r²SCAN gives Y₃FeAg (space group P2₁/m) a largest spin moment within a sphere of 2.54 μB.
r²SCAN+U gives K₂NpSnO₆ (space group Fm-3m) a largest spin moment within a sphere of 1.03 μB.
r²SCAN predicts that YFeC2 (space group Cc) has a largest spin moment within a sphere of 1.55 μB, a mean spin splitting in the top 1 eV of filled states of 0.180 eV, a mean spin splitting in the bottom 1 eV of empty states of 0.22 eV, a largest spin polarisation of a current of 14 % and a best other order less best altermagnet of 6.0 meV per magnetic atom.
r²SCAN gives HfCoNiZn (space group F-43m) a largest spin moment within a sphere of 1.39 μB.
r²SCAN+U predicts that NaCr2MoF8 (space group C2/m) has a largest spin moment within a sphere of 3.06 μB.
r²SCAN predicts that Rb₂CrH₅ (space group P4/mmm) has a largest spin moment within a sphere of 2.20 μB.
r²SCAN+U predicts that Bi₂FeTiO₆ (space group C2/c) has a largest spin moment within a sphere of 3.45 μB.
r²SCAN+U gives Mg₃V₄(PO₄)₆ (space group P-1) a largest spin moment within a sphere of 1.51 μB.
r²SCAN predicts that V₆InSb (space group Pm-3) has a largest spin moment within a sphere of 1.50 μB.
r²SCAN predicts that Mn₃Ni₃Sn₂ (space group R3m) has a largest spin moment within a sphere of 3.90 μB.
r²SCAN gives Ba₇Al₃N₂ (space group P2/m) a largest spin moment within a sphere of 0.33 μB.
r²SCAN predicts that YFeSn₂ (space group P-1) has a largest spin moment within a sphere of 2.51 μB.
r²SCAN gives RbCm(SO₄)₂ (space group P2/c) a largest spin moment within a sphere of 6.46 μB.
r²SCAN+U gives AlVO₃ (space group P-1) a largest spin moment within a sphere of 1.49 μB.
r²SCAN predicts that UBe₁₃ (space group Fm-3c) has a largest spin moment within a sphere of 2.24 μB.
r²SCAN+rVV10 gives RbAcVS4 (space group P21/m) a largest spin moment within a sphere of 0.82 μB.
r²SCAN+U gives CaCo₃(CO₃)₄ (space group P1) a largest spin moment within a sphere of 2.63 μB.
r²SCAN+U+rVV10 gives Cs₃Mn₂SnBr₉ (space group P-3m1) a largest spin moment within a sphere of 4.52 μB.
r²SCAN gives TiTa₃Nb₆ (space group P2₁/m) a largest spin moment within a sphere of 0.42 μB.
r²SCAN+U predicts that Rb₄PbNp₃O₁₂ (space group Im-3m) has a largest spin moment within a sphere of 0.98 μB.
r²SCAN predicts that MnAu₈Ga₂ (space group C2/m) has a largest spin moment within a sphere of 4.32 μB.
r²SCAN+U predicts that Ba3Cr2MoO9 (space group P63/mmc) has a largest spin moment within a sphere of 2.30 μB and a best other order less best altermagnet of -20 meV per magnetic atom.
r²SCAN gives Ni₂Se₃ (space group R-3c) a largest spin moment within a sphere of 0.32 μB.
r²SCAN+U predicts that Rb₄AgNp₃O₁₂ (space group Im-3m) has a largest spin moment within a sphere of 1.04 μB.
r²SCAN+rVV10 gives CaGdCuTe₃ (space group Cmcm) a largest spin moment within a sphere of 7.02 μB, a mean spin splitting in the top 1 eV of filled states of 0.011 eV, a mean spin splitting in the bottom 1 eV of empty states of 0.004 eV and a best other order less best altermagnet of 0.0 meV per magnetic atom.
r²SCAN+rVV10 gives Cs₂ReBr₅Cl (space group I4mm) a largest spin moment within a sphere of 1.83 μB.
r²SCAN gives Ni₆InTe₂ (space group I4mm) a largest spin moment within a sphere of 0.26 μB.
r²SCAN gives Mg₂CoIrAs₂ (space group Ibam) a largest spin moment within a sphere of 1.16 μB.
r²SCAN predicts that Ag2AlTi2S6 (space group C2/m) has a largest spin moment within a sphere of 0.39 μB.
r²SCAN+rVV10 gives GdHBr₂ (space group P6₃/mmc) a largest spin moment within a sphere of 6.85 μB.
r²SCAN gives Ba2AgF8 (space group Immm) a largest spin moment within a sphere of 0.47 μB.
r²SCAN predicts that Ti8MnPd3 (space group P4/mmm) has a largest spin moment within a sphere of 2.82 μB.